Calculated properties

## Rb2TeBr2Cl4 (#87)
r²SCAN+rVV10 results
Te–Cl nearest-neighbor distance: 2.55 angstrom
Te–Br nearest-neighbor distance: 2.71 angstrom
Rb–Cl nearest-neighbor distance: 3.44 angstrom

## K2CoCl2F2 (#12)
r²SCAN+U results
Co–F nearest-neighbor distance: 1.92 angstrom
K–F nearest-neighbor distance: 2.54 angstrom
Co–Cl nearest-neighbor distance: 2.58 angstrom